BaCs2I6Li2 (space group C2/m, #12)
functional: r2SCAN+rVV10
Li quadrupolar coupling magnitude: 0.200 MHz
maximum lithium nuclear quadrupole resonance (NQR) frequency: 0.100 MHz
principal component of the electric field gradient at the barium site: -5.04 ×10²¹ V/m²
asymmetry parameter of the electric field gradient at Ba: 0.11
Ba quadrupolar coupling magnitude: 28.8 MHz
maximum barium nuclear quadrupole resonance (NQR) frequency: 14.4 MHz

BaCo2(PO4)2·H2O (space group C2)
functional: r2SCAN+U
Co quadrupolar coupling magnitude: 81.8 MHz
maximum cobalt nuclear quadrupole resonance (NQR) frequency: 17.4 MHz
principal component of the electric field gradient at the hydrogen site: 3.86 ×10²¹ V/m²
asymmetry parameter of the electric field gradient at H: 0.07
H quadrupolar coupling magnitude: 0.267 MHz
maximum hydrogen nuclear quadrupole resonance (NQR) frequency: 0.205 MHz

AlF6In (space group C2/m, #12)
functional: r2SCAN+rVV10
Al quadrupolar coupling magnitude: 2.41 MHz
maximum aluminum nuclear quadrupole resonance (NQR) frequency: 0.669 MHz

CsLiCeS3 (space group P21/m)
functional: r2SCAN+rVV10
Li quadrupolar coupling magnitude: 0.049 MHz
maximum lithium nuclear quadrupole resonance (NQR) frequency: 0.028 MHz
principal component of the electric field gradient at the cerium site: 10.2 ×10²¹ V/m²
asymmetry parameter of the electric field gradient at Ce: 0.12

CaCuGa (space group Pnma, #62)
functional: r2SCAN
Cu quadrupolar coupling magnitude: 15.3 MHz
maximum copper nuclear quadrupole resonance (NQR) frequency: 7.93 MHz
principal component of the electric field gradient at the gallium site: 3.59 ×10²¹ V/m²
asymmetry parameter of the electric field gradient at Ga: 0.12
Ga quadrupolar coupling magnitude: 14.8 MHz
maximum gallium nuclear quadrupole resonance (NQR) frequency: 7.44 MHz

wolframite-type GaO4Ta (space group P2/c, #13)
functional: r2SCAN
Ta quadrupolar coupling magnitude: 1519 MHz
maximum tantalum nuclear quadrupole resonance (NQR) frequency: 322 MHz

In3MgSc5 (space group P6_3/mcm, #193)
functional: r2SCAN
In quadrupolar coupling magnitude: 118 MHz
maximum indium nuclear quadrupole resonance (NQR) frequency: 19.3 MHz

Al5CuIrLa (space group Imm2, #44)
functional: r2SCAN
Cu quadrupolar coupling magnitude: 5.79 MHz
maximum copper nuclear quadrupole resonance (NQR) frequency: 3.23 MHz

HgN2I2 (space group C2/m)
functional: r2SCAN+rVV10
I quadrupolar coupling magnitude: 200 MHz
maximum iodine nuclear quadrupole resonance (NQR) frequency: 54.8 MHz

CoCrTi2 (space group P4/mmm, #123)
functional: r2SCAN
Cr quadrupolar coupling magnitude: 9.02 MHz
maximum chromium nuclear quadrupole resonance (NQR) frequency: 4.51 MHz
principal component of the electric field gradient at the cobalt site: 2.86 ×10²¹ V/m²
asymmetry parameter of the electric field gradient at Co: 0.00
Co quadrupolar coupling magnitude: 29.0 MHz
maximum cobalt nuclear quadrupole resonance (NQR) frequency: 6.22 MHz

Sc3NiAl2 (space group P4/mmm)
functional: r2SCAN
Al quadrupolar coupling magnitude: 1.66 MHz
maximum aluminum nuclear quadrupole resonance (NQR) frequency: 0.499 MHz

HfMo (space group Imma, #74)
functional: r2SCAN
Mo quadrupolar coupling magnitude: 1.53 MHz
maximum molybdenum nuclear quadrupole resonance (NQR) frequency: 0.433 MHz

NiSbZr (space group Pnma, #62)
functional: r2SCAN
Ni quadrupolar coupling magnitude: 6.63 MHz
maximum nickel nuclear quadrupole resonance (NQR) frequency: 3.51 MHz
principal component of the electric field gradient at the antimony site: 9.26 ×10²¹ V/m²
asymmetry parameter of the electric field gradient at Sb: 0.13
Sb quadrupolar coupling magnitude: 122 MHz
maximum antimony nuclear quadrupole resonance (NQR) frequency: 36.3 MHz

BaCu2ZrSe4 (space group I222)
functional: r2SCAN+rVV10
Cu quadrupolar coupling magnitude: 37.7 MHz
maximum copper nuclear quadrupole resonance (NQR) frequency: 18.9 MHz
principal component of the electric field gradient at the zirconium site: -2.42 ×10²¹ V/m²
asymmetry parameter of the electric field gradient at Zr: 0.76
Zr quadrupolar coupling magnitude: 10.3 MHz
maximum zirconium nuclear quadrupole resonance (NQR) frequency: 2.84 MHz

Cl8Fe2KMg (space group C2/m, #12)
functional: r2SCAN+U+rVV10
Mg quadrupolar coupling magnitude: 2.07 MHz
maximum magnesium nuclear quadrupole resonance (NQR) frequency: 0.621 MHz
principal component of the electric field gradient at the iron site: -7.36 ×10²¹ V/m²
asymmetry parameter of the electric field gradient at Fe: 0.40

Ag9Ge2O8I (space group C2/m)
functional: r2SCAN
I quadrupolar coupling magnitude: 117 MHz
maximum iodine nuclear quadrupole resonance (NQR) frequency: 31.7 MHz

Be2O7Si2Sr (space group Pmn2_1, #31)
functional: r2SCAN
Be quadrupolar coupling magnitude: 0.277 MHz
maximum beryllium nuclear quadrupole resonance (NQR) frequency: 0.142 MHz
principal component of the electric field gradient at the silicon site: 2.37 ×10²¹ V/m²
asymmetry parameter of the electric field gradient at Si: 0.64

C6HN2OS4 (space group Fdd2, #43)
functional: r2SCAN+rVV10
O quadrupolar coupling magnitude: 9.61 MHz
maximum oxygen nuclear quadrupole resonance (NQR) frequency: 2.86 MHz

Nb3S6Sb2 (space group P6_3/mcm, #193)
functional: r2SCAN
Sb quadrupolar coupling magnitude: 379 MHz
maximum antimony nuclear quadrupole resonance (NQR) frequency: 114 MHz

Bi2INdO4 (space group P4/mmm, #123)
functional: r2SCAN
O quadrupolar coupling magnitude: 4.64 MHz
maximum oxygen nuclear quadrupole resonance (NQR) frequency: 1.27 MHz
principal component of the electric field gradient at the iodine site: 9.58 ×10²¹ V/m²
asymmetry parameter of the electric field gradient at I: 0.00
I quadrupolar coupling magnitude: 159 MHz
maximum iodine nuclear quadrupole resonance (NQR) frequency: 47.8 MHz

cuprorivaite (CaCuO10Si4)
functional: r2SCAN+U
Cu quadrupolar coupling magnitude: 44.0 MHz
maximum copper nuclear quadrupole resonance (NQR) frequency: 22.0 MHz
principal component of the electric field gradient at the silicon site: -3.08 ×10²¹ V/m²
asymmetry parameter of the electric field gradient at Si: 0.32

scheelite-type EuMoO4
functional: r2SCAN
Mo quadrupolar coupling magnitude: 2.55 MHz
maximum molybdenum nuclear quadrupole resonance (NQR) frequency: 0.766 MHz
principal component of the electric field gradient at the oxygen site: 2.81 ×10²¹ V/m²
asymmetry parameter of the electric field gradient at O: 0.21
O quadrupolar coupling magnitude: 1.74 MHz
maximum oxygen nuclear quadrupole resonance (NQR) frequency: 0.518 MHz

AlCo2Ho2 (space group Immm, #71)
functional: r2SCAN
Al quadrupolar coupling magnitude: 9.24 MHz
maximum aluminum nuclear quadrupole resonance (NQR) frequency: 2.53 MHz

RbMnAlTe3 (space group Cmcm)
functional: r2SCAN+rVV10
Mn quadrupolar coupling magnitude: 29.7 MHz
maximum manganese nuclear quadrupole resonance (NQR) frequency: 8.90 MHz
principal component of the electric field gradient at the aluminum site: -1.65 ×10²¹ V/m²
asymmetry parameter of the electric field gradient at Al: 0.75
Al quadrupolar coupling magnitude: 5.87 MHz
maximum aluminum nuclear quadrupole resonance (NQR) frequency: 1.62 MHz